First-principles data

r2SCAN+rVV10 run on Rb5ICl4 in C2/m finished: mean Bader basin volume (Rb) = 29.3 Å³, mean Bader basin volume (I) = 59.0 Å³, mean Bader basin volume (Cl) = 40.8 Å³
r2SCAN run on rhombohedral La₄YSc₃Se₈ in R-3m, rhombohedral finished: formation energy = -2.03 eV per atom
r2SCAN+rVV10 run on monoclinic C₁₄H₁₈MgO in C2/c, monoclinic finished: electrons per atom (filled shells, H 1s) = 0.7, band centre from the valence band top (filled shells, H 1s) = -6.07 eV, electrons per atom (filled shells, C 2p) = 3.0, band centre from the valence band top (filled shells, C 2p) = -4.71 eV, electrons per atom (filled shells, O 2p) = 4.5, band centre from the valence band top (filled shells, O 2p) = -5.10 eV
r2SCAN+rVV10 run on orthorhombic Ca₄SbNSe in Cmcm, orthorhombic finished: elastic constant (C11) = 110 GPa, elastic constant (C12) = 25.4 GPa, elastic constant (C13) = 29.8 GPa, elastic constant (C22) = 113 GPa, elastic constant (C23) = 26.0 GPa, elastic constant (C33) = 109 GPa
r2SCAN+rVV10 run on BiGe2Te4 in Cmcm finished: interband ε2 (0.5 eV) = 38, interband ε2 (0.75 eV) = 34, interband ε2 (1 eV) = 41, interband ε2 (1.25 eV) = 42, interband ε2 (1.5 eV) = 48, interband ε2 (2 eV) = 37
r2SCAN+rVV10 run on monoclinic NaBa₂AcSe₄ in P2/m, monoclinic finished: hole mass (at 2° from [101]) = 0.84 m_e, hole mass (along b) = 1.3 m_e, hole mass (along [10−1]) = 4.2 m_e
r2SCAN+rVV10 run on monoclinic Bi₃SbSe₃ in P2₁/m, monoclinic finished: distance to the next valence band = 0.08 eV
r2SCAN run on tetragonal Sr₂CuIn₇ in P-4m2, tetragonal finished: quadrupole coupling size (Cu) = 9.87 MHz, highest NQR line (Cu) = 4.93 MHz